[DFT-r2SCAN] PtZr2Ge2 (P4/mbm), (100) surface plane, 6.5 Å film: ionization energy = 3.8 eV
[DFT-PBEsol] BaO6Cl2 (Fdd2), (010) surface, 13.3 Å film: ionization energy = 7.2 eV
[DFT (LDA)] BiSeBr (P3m1), sheet, 2 layers (remark: doubtful): ionization energy = 5.9 eV
[DFT (LDA)] Pb4MgSe5 (C2/m), (100) surface plane, 12.2 Å film: ionization energy = 4.6 eV
[r2SCAN-L] boron monoselenide, two-dimensional structure: ionization energy = 5.7 eV
[DFT-HSE06] Cu3VO6 (Cmc21), (100) surface plane, 7.9 Å film: ionization energy = 8.0 eV
[DFT-PBEsol] Al2GeO5 (Cmcm), (001) surface plane, 4.7 Å film: ionization energy = 5.7 eV
[DFT-r2SCAN] ZnSr2GeN (P21/m), (010) surface plane, 3.8 Å film: ionization energy = 2.4 eV
[r2SCAN+D3(BJ)] MgCa2O3 (P-3m1), (11-20) surface plane, 4.9 Å film: ionization energy = 3.8 eV
[DFT-r2SCAN] Pb4Cd2S3Se3 (C2/m), (010) surface, 12.4 Å film: ionization energy = 4.8 eV
[DFT-HSE06] AsP5, neutral P on the As site in a sheet, 30-atom cell (remark: doubtful): ionization energy = 5.6 eV
[DFT-PBEsol] clinopyroxene ZnCaGe2O6 (C2/c), (001) surface plane, 7.9 Å film: ionization energy = 6.6 eV
[DFT (LDA)] AlB2PAs2 (Imm2), (100) surface plane, 3.5 Å film: ionization energy = 5.7 eV
[rVV10] Li2UBr6 (P-31c), sheet, 1 layer (remark: not the ground state): ionization energy = 5.7 eV
[mTASK] ZnSi2O5 (Cmcm), (001) surface plane, 9.7 Å film: ionization energy = 7.5 eV
[DFT-PBEsol] Ga4BP5 (R3m), (11-20) surface plane, 7.4 Å film: ionization energy = 5.4 eV
[DFT-r2SCAN] TaCaNO2 (I4/mcm), (100) surface plane, 8.1 Å film: ionization energy = 5.2 eV
[DFT-HSE06] ZnBaSe2 (P42/m), (101) surface plane, 8.5 Å film: ionization energy = 6.0 eV
[DFT-r2SCAN] ferrous pyrophosphate (P21/c), (010) surface plane, 4.9 Å film: ionization energy = 5.3 eV
[DFT-HSE06] ZrCa2O4 (Pbam), (010) surface plane, 14.7 Å film: ionization energy = 5.8 eV
[HSE12s] Rb2MgFeH6 (P-3m1), (11-20) surface, 6.0 Å film: ionization energy = 4.3 eV
[DFT-r2SCAN] SnGeSi4 (I-4m2), (100) surface plane, 4.0 Å film, hydrogen-capped: ionization energy = 4.9 eV
[r2SCAN+rVV10] HfMg2O4 (C2/m), (100) surface plane, 21.1 Å film: ionization energy = 6.6 eV
[HISS] silica, slab cut parallel to the (10-11) plane, about 14 Å thick: ionization energy = 8.8 eV
[HISS+SOC] tantalum nitride (I41md), (110) surface plane, 13.3 Å film: ionization energy = 3.1 eV
[DFT-r2SCAN] ordered InP0.4As0.4Sb0.2 (Cm), (010) surface plane, 8.6 Å film: ionization energy = 5.2 eV
[HSE12s] copper(II) tantalate (P-1), (001) surface plane, 5.9 Å film (remark: not the ground state): ionization energy = 6.8 eV
[DFT-HSE06] VAl2O5 (Cmcm), (001) surface plane, 4.8 Å film: ionization energy = 5.6 eV
[DFT-PBEsol] BaCaHgBi2 (Cmc21), (110) surface, 9.4 Å film: ionization energy = 4.0 eV
[HSE06@PBE] Ga2AlN3 (Cmc21), (100) surface plane, 9.5 Å film: ionization energy = 6.8 eV
[DFT (LDA)] Ga2HgSe2 (C2/m), (010) surface plane, 7.5 Å film: ionization energy = 4.8 eV
[HISS] SnCdTlKTe4 (I222), (010) surface plane, 8.4 Å film: ionization energy = 6.3 eV